At the r²SCAN level, intermetallic CoIr2Zn (R3m, #160) shows a Co 3d projected DOS at the Fermi level (states/eV per Co atom) of 1.11, an Ir 5d projected DOS at the Fermi level (states/eV per Ir atom) of 0.58 and a Zn 3d projected DOS at the Fermi level (states/eV per Zn atom) of 0.011.

At the r²SCAN level, the calcium cobalt arsenide CaCo4As12 (Im-3, #204) shows a Ca 3d projected DOS at the Fermi level (states/eV per Ca atom) of 0.17, a Co 3d projected DOS at the Fermi level (states/eV per Co atom) of 0.55, an As 4s projected DOS at the Fermi level (states/eV per As atom) of 0.067 and an As 4p projected DOS at the Fermi level (states/eV per As atom) of 0.19.

At the r²SCAN level, the palladium tin sulfide Pd3Sn2S2 (I213, #199) shows a Pd 4d projected DOS at the Fermi level (states/eV per Pd atom) of 0.26, a Sn 5s projected DOS at the Fermi level (states/eV per Sn atom) of 0.22, a Sn 5p projected DOS at the Fermi level (states/eV per Sn atom) of 0.24 and a S 3p projected DOS at the Fermi level (states/eV per S atom) of 0.28.

At the r²SCAN level, GaZr4PN2 (P-6m2, #187) shows a Zr 4d projected DOS at the Fermi level (states/eV per Zr atom) of 0.45, a Ga 4s projected DOS at the Fermi level (states/eV per Ga atom) of 0.028, a Ga 4p projected DOS at the Fermi level (states/eV per Ga atom) of 0.29, a P 3p projected DOS at the Fermi level (states/eV per P atom) of 0.065 and a N 2p projected DOS at the Fermi level (states/eV per N atom) of 0.056.

At the r²SCAN level, Cs3Sr(BO3)2 (P-3m1) shows a Sr 4d projected DOS at the Fermi level (states/eV per Sr atom) of 0.11, a B 2p projected DOS at the Fermi level (states/eV per B atom) of 0.001 and an O 2p projected DOS at the Fermi level (states/eV per O atom) of 0.94.

At the r²SCAN level, intermetallic La3IrPt2Zn3 (P-62m, #189) shows a La 5d projected DOS at the Fermi level (states/eV per La atom) of 0.89, a La 4f projected DOS at the Fermi level (states/eV per La atom) of 0.12, an Ir 5d projected DOS at the Fermi level (states/eV per Ir atom) of 0.42, a Pt 5d projected DOS at the Fermi level (states/eV per Pt atom) of 0.13 and a Zn 3d projected DOS at the Fermi level (states/eV per Zn atom) of 0.008.

At the r²SCAN level, intermetallic Y2Pd4ZnGa3 (P-4m2, #115) shows an Y 4d projected DOS at the Fermi level (states/eV per Y atom) of 0.82, a Pd 4d projected DOS at the Fermi level (states/eV per Pd atom) of 0.22, a Zn 3d projected DOS at the Fermi level (states/eV per Zn atom) of 0.012, a Ga 4s projected DOS at the Fermi level (states/eV per Ga atom) of 0.042 and a Ga 4p projected DOS at the Fermi level (states/eV per Ga atom) of 0.55.

According to r²SCAN, intermetallic V12FeGa3 (Pmmm, #47) has a V 3d projected DOS at the Fermi level (states/eV per V atom) of 1.22, a Fe 3d projected DOS at the Fermi level (states/eV per Fe atom) of 0.47, a Ga 4s projected DOS at the Fermi level (states/eV per Ga atom) of 0.019 and a Ga 4p projected DOS at the Fermi level (states/eV per Ga atom) of 0.19.